compound; space group; case; method; result
BeZnSe2; No. 115; -; r2SCAN+rVV10; "density 4.91 g/cm³; energy above competing phases 26 meV/atom; cohesive energy 3.60 eV/atom"
La2CuN2; I4/mmm; -; DFT (r2SCAN); "density 7.06 g/cm³; energy above competing phases 57 meV/atom; cohesive energy 5.43 eV/atom; states at Fermi level 0.30 per eV per atom"
tristrontium tungstate (Sr3WO6); No. 148; -; DFT (r2SCAN); "density 5.63 g/cm³; energy above competing phases 22 meV/atom; cohesive energy 6.00 eV/atom"
caesium hexafluoroarsenate (CsAsF6); No. 166; -; DFT (r2SCAN); "density 3.76 g/cm³; energy above competing phases 5 meV/atom; cohesive energy 3.76 eV/atom"
LaYSiPoO4; Pbcm; -; DFT (r2SCAN); "density 6.75 g/cm³; energy above competing phases 63 meV/atom; cohesive energy 6.37 eV/atom"
AlCa2SbO6; No. 14; -; DFT (r2SCAN); "density 4.90 g/cm³; energy above competing phases -12 meV/atom; cohesive energy 5.53 eV/atom"
cadmium aluminum oxide (CdAl2O4); No. 160; -; DFT (r2SCAN); "density 5.05 g/cm³; cohesive energy 5.44 eV/atom"
GaAgY2O5; No. 187; -; DFT (r2SCAN); "density 5.65 g/cm³; cohesive energy 5.88 eV/atom"
Ta12N12H; No. 187; ISPIN = 1; DFT (r2SCAN); "density 14.89 g/cm³; cohesive energy 7.45 eV/atom; states at Fermi level 0.074 per eV per atom"
Cr2AgSe4; No. 166; -; DFT (r2SCAN); "density 5.54 g/cm³; energy above competing phases 46 meV/atom; cohesive energy 3.46 eV/atom; states at Fermi level 0.37 per eV per atom"
Fe6VSi6; No. 71; -; DFT (r2SCAN); "density 5.83 g/cm³; energy above competing phases 71 meV/atom; cohesive energy 4.91 eV/atom; states at Fermi level 0.54 per eV per atom"
Zn13K2Se14; No. 115; -; r2SCAN+rVV10; "density 5.05 g/cm³; energy above competing phases 36 meV/atom; cohesive energy 2.98 eV/atom"